Calculated properties

Q: What does r2SCAN+rVV10 give for the reaction O-H* + Mo(PhEt)2 → O-Mo(PhEt)(PhEt·H)* (Mo(PhEt)2 = bis(ethylbenzene)molybdenum) at a full inhibitor layer of bis(dimethylamino)dimethylsilane (bound by SiMe2(NMe2)2 + H* → SiC4H12N* + C2H7N; 2.1 per nm²) on a-SiO2 slab with 4.1 surface OH per nm² (1.45 nm² supercell) (remark: one patch of a glass that a learned potential made; the slab has a lower form)?
A: The Bader charge of the reacting O atom at the transition state is -1.45 e, the Bader charge of the reacting H atom at the transition state is 0.46 e, the Bader charge of the reacting Mo atom at the transition state is 1.24 e and the Bader charge of the reacting C atom at the transition state is -0.15 e.